Sc3Si2N3O4 in I-4m2, No. 119 (at a pressure of 10 GPa) was studied in MACE-MPA-0 (machine-learned potential), where its volume per atom equals 9.4 Å^3/atom.
Within r2SCAN+rVV10, ZnSn3O4 in P4mm, No. 99 is found to have a mh* (harmonic average over directions) of 0.823 m_0.
Within r2SCAN, GaBO2S in Ima2, No. 46 (+2.4% shear, axes [010] and [001]) is found to have a CBM effective mass of 0.37 m_0.
In4Ga3Sb7 in R3m, No. 160 (ordering with R3m symmetry, 29% of pairs unlike) was studied in PET-OMAD-S (machine-learned potential), where its C44 equals 20.16 GPa.
Al3P2As in P3m1 (+0.75% uniaxial strain along [0001]) was studied in MS2, where its strain energy equals 0.591 meV per atom and its uniaxial normal stress (compression negative) equals 1.161 GPa.
Rb2Cs2Se3S3 in Cm, No. 8 was studied in PBE+D3(BJ), where its formation enthalpy equals -0.90 eV atom⁻¹.
Within PBE, Al in Fm-3m, No. 225 is found to have a N(E) within ~0.2 eV of EF of 0.413 states/eV per atom, an average electron speed at the Fermi level of 14.57 10⁵ m/s, a Hill shear modulus of 29.88 GPa, a VRH Young's modulus of 79.45 GPa, a C11 of 111.8 GPa and a C12 of 60.68 GPa. Measurements on it find a shear modulus of 26 GPa (typical value), a Young's modulus of 69 GPa (bulk), a C11 of 107 GPa (single crystal, 300 K) and a C12 of 61 GPa (fcc, single crystal).
YLaAl2Si2 in Imm2 was studied in PET-OMat-S (machine-learned potential) (remark: without LO-TO splitting), where its ω_max(Γ) equals 443 cm⁻¹.